Simulation summary

rhombohedral ScAgSSe in R3m, rhombohedral was studied in DFT-LDA (remark: doubtful), where its electron effective mass equals 0.66 electron masses.
Within GGA-PBEsol, rhombohedral Al5N2P3 in R3m, rhombohedral is found to have a formation energy of -0.61 eV per atom.
trigonal Mn2RuC6As6 in P-31m, trigonal was studied in WC, where its largest spin moment on one atom equals 4.074 μB.
monoclinic Ag3Tl2BiO6 in C2/m, monoclinic was studied in HSE, where its calculated smallest direct gap equals 2.498 eV.
monoclinic MgCd2Cl6 in C2/m, monoclinic was studied in TASK, where its electron effective mass equals 0.63 electron masses.
Within HSE, rhombohedral Ga2NP in R3m, rhombohedral (ε_biax = +3% in the (0001) plane, all other strains zero) is found to have an energy relative to the unstrained cell of 23.79 meV/atom and a mean in-plane stress, positive in tension of 7.296 GPa.
Within PET-MAD-S 1.6 (machine-learned potential), Na3HgF6 in R3 is found to have a shear modulus (Hill average) of 14.20 GPa, a Young's modulus (Hill average) of 38.53 GPa, an elastic constant C11 of 65.95 GPa, an elastic constant C12 of 40.44 GPa, an elastic constant C13 of 36.25 GPa and an elastic constant C33 of 51.58 GPa.
Within DFT-LDA, tetragonal InAl2PAs2 in I-4m2, tetragonal is found to have a hole mass (harmonic mean over directions) of 0.205 m_e, a shear modulus (Hill average) of 37.63 GPa, a Young's modulus (Hill average) of 96.76 GPa, an elastic constant C11 of 134.6 GPa and an elastic constant C12 of 34.76 GPa.
cubic ZrRhAs in F-43m, cubic was studied in r²SCAN, where its formation energy equals -1.16 eV per atom.
Within optB88-vdW, cubic Be3ZnSe4 in P-43m, cubic (P = 2.5 GPa) (remark: without LO-TO splitting) is found to have a highest zone-center phonon of 556 cm⁻¹.
monoclinic Lu2CuAl3 in Cm, monoclinic was studied in HSE (remark: without LO-TO splitting), where its highest zone-center phonon equals 364 cm⁻¹.
Within r²SCAN, monoclinic Mg3ZnGe2O8 in Cm, monoclinic is found to have a volume of 9.4 Å³ per atom.